{"compound": "Al2PCl2Br", "space_group": "P2/m, monoclinic", "method": "PBE+D3(BJ)", "lattice constant a [Å]": 6.672, "lattice constant b [Å]": 3.745, "lattice constant c [Å]": 12.86}
{"compound": "V4Co3Ni5Sn4", "space_group": "P-43m", "method": "MACE-MPA-0 (machine-learned potential)", "highest zone-centre vibration of the computed cell [cm⁻¹]": 225.4}
{"compound": "(110)-oriented β-SiC surface", "system": "H-terminated 9.3 Å slab", "method": "r2SCAN+D4", "electron affinity [eV]": 2.90}
{"compound": "Cu5Ag3O4", "space_group": "P2/m, monoclinic", "system": "V_Cu^{0} defect (8-fold site), 24-site supercell", "method": "DFT (PBE)", "mean outward shift of the defect site's first shell of neighbours [Å]": 0.011, "largest shift of a host atom [Å]": 0.086}
{"compound": "ZnMg3O4", "space_group": "Pm-3m, cubic", "method": "MACE-MPA-0+D3(BJ) (machine-learned potential)", "highest zone-centre vibration of the computed cell [cm⁻¹]": 501.7, "energy of mixing from MgO and ZnO in the Fm-3m structure [meV/atom]": -5.294}
{"compound": "chalcopyrite InCuSe2", "space_group": "I-42d, tetragonal", "system": "Pb_Cu defect, doped with 12.5% lead", "method": "DFT (PBE)", "lattice constant a [Å]": 5.967, "lattice constant c [Å]": 12.02, "mean distance from the doped site to its 4 nearest neighbours [Å]": 2.929, "change in volume per atom [%]": 5.034}
{"compound": "Y2TeO6", "space_group": "R-3, rhombohedral", "system": "V_Y^{0} defect, 36-atom supercell, elemental reference states", "method": "SevenNet-l3i5 (machine-learned potential)", "formation energy [eV]": 13.13}
{"compound": "Zn6SSe5", "space_group": "Cm", "method": "DFT (PBE)", "hole mass (harmonic mean over directions) [m_e]": 0.242, "shear modulus (Hill average) [GPa]": 28.12, "Young's modulus (Hill average) [GPa]": 72.73, "Poisson's ratio (Hill average)": 0.293, "longitudinal speed of sound in a polycrystal [km/s]": 4.418}
{"compound": "GePbSi2C3Sn", "space_group": "Pm, monoclinic", "method": "r2SCAN meta-GGA", "density of states within about 0.4 eV of the Fermi level [states/eV per atom]": 0.041, "energy of mixing from GeSi3C3Sn and GePb3C3Sn in the Pmm2 structure [meV/atom]": 74.29}
{"compound": "HSnPO3", "space_group": "Cc, monoclinic", "system": "2D slab, 1-layer slab", "method": "rev-vdW-DF2", "formation energy [eV/atom]": -1.59}
{"compound": "WSeS", "space_group": "P-6m2, hexagonal", "system": "Mo_W defect (next to 6 Se), 1/12 substitution", "method": "DFT-LDA", "remark": "doubtful: it includes the strain energy of another functional's geometry", "substitution energy [eV]": -0.49}
{"compound": "(11-20)-oriented AlB2-type TaB2 surface", "space_group": "P6/mmm, hexagonal", "system": "thickness t = 4.6 Å", "method": "DFT (PBEsol)", "mean distance to the nearest neighbour [Å]": 1.976, "distance between the film's outermost nuclei [Å]": 3.078, "shortest distance between two atoms [Å]": 1.758}
{"compound": "Al4GaInSc6N12", "space_group": "P-1, triclinic", "method": "DFT (PBEsol)", "mean distance from Ga to its 6 nearest neighbours [Å]": 2.147}
{"compound": "(001)-oriented GaCsS2-mC16 surface", "system": "thickness t = 11.0 Å", "method": "revPBE+D3(BJ)", "ionization energy [eV]": 5.19}
{"compound": "(100)-oriented Si3C surface", "space_group": "Pmn21, orthorhombic", "system": "thickness t = 6.7 Å", "method": "PW91", "remark": "doubtful: the gap is so narrow that the bands may be crossed or inverted", "calculated band gap [eV]": 0.14}
{"compound": "high-temperature tetragonal NbPO5", "method": "DFT (PBEsol)", "formation energy [eV/atom]": -2.59}